DFT results

r2SCAN molecular dynamics run on hydroxylated monoclinic HfO2(-111), with 2.3 terminal OH and 2.3 bridging OH per nm², then modified (added HCl: 0.8 per nm²), recoil ejection of H2O from the surface, kick along the outward normal to the group H2O as a whole, which has 1 O-Hf bond to the surface and whose O lies 0.59 Å below the highest atom, 1.31 nm² cell at 0 K, one trajectory after a recoil of 1.709 eV (remark: may be off, as the trajectory didn't conserve energy well) finished: largest force drawing H2O back toward the surface = 1.20 eV/Å, vertical displacement of H2O at maximum force = 0.42 Å, ejection angle from the surface normal as the H2O clears the surface = 18 °, lateral center-of-mass kinetic energy of H2O upon detachment from the surface = 0.03 eV, kinetic energy of the H2O group about its centre of mass as it comes free = 0.00 eV, total kinetic energy of the slab atoms at the moment the H2O comes clear = 0.13 eV